Computed values

(1 0 0)-oriented ZrCo4Ge6 surface in I-42m, no. 121, film 9.2 angstroms in thickness | HISS (remark: doubtful: it includes the strain energy of another functional's geometry) | E_surf 1.8 J m⁻²
MgZr2As2 in P4/mbm, no. 127, zirconium-site titanium, substitution level 1/12 | HSE06 | substitution energy 0.6 eV
(0 1 0)-oriented Sr2Zn3O5 surface in Immm, no. 71, film 4.2 angstroms in thickness | LDA | CBM depth below vacuum 2.8 eV
HfNb2WN2 in P4mm, no. 99, neutral niobium vacancy (site 1 of 2), 24-site supercell | r²SCAN | average outward relaxation of the first-neighbor shell around the defect 0.039 Å | greatest distance moved by any host atom 0.251 Å
Be2Cl3I in Cm, Cu substituting for Be, 1 in 12 | rVV10 | substitution energy 2.7 eV
InAl9Sb10 in P1, no. 1, neutral aluminum vacancy (site 9 of 9), 40-atom cell, chemical potentials of the pure elements | PBEsol (remark: doubtful) | formation energy 2.2 eV
Hf2Ni2GaBi in Fdd2, no. 43, bismuth-site selenium, substitution level 1/4 | HSE06 | calculated widest band gap in the vicinity of the Fermi level 0.439 eV | calculated E_gap (HOMO-LUMO) 0.000 eV
FeAg3C6N6 in P-31m, no. 162, carbon-site phosphorus, substitution level 1/12 | vdW-DF2 | electronic density of states near the Fermi level (within about 0.4 eV) 0.295 states/eV per atom | spin polarisation of the electronic states near the Fermi level -34.58 % | total spin magnetic moment of the cell 0.998 μ_B | largest atomic spin magnetic moment 0.717 μ_B